Computed values

TaRhB2 (Pnma) by r²SCAN -> E_form -0.56 eV atom⁻¹